* NaMnSn₂Cl₈ in P2/m, monoclinic: r²SCAN+U+rVV10 manganese 3d density of states at the Fermi energy per eV per manganese atom 0.094, tin 5s density of states at the Fermi energy per eV per tin atom 0.59, tin 5p density of states at the Fermi energy per eV per tin atom 0.011, chlorine 3p density of states at the Fermi energy per eV per chlorine atom 0.25
* Ba₂Zn₂GeSi in P4mm, tetragonal: r2SCAN meta-GGA barium 5d density of states at the Fermi energy per eV per barium atom 0.11, zinc 3d density of states at the Fermi energy per eV per zinc atom 0.005, germanium 4s density of states at the Fermi energy per eV per germanium atom 0.005, germanium 4p density of states at the Fermi energy per eV per germanium atom 0.18, silicon 3p density of states at the Fermi energy per eV per silicon atom 0.17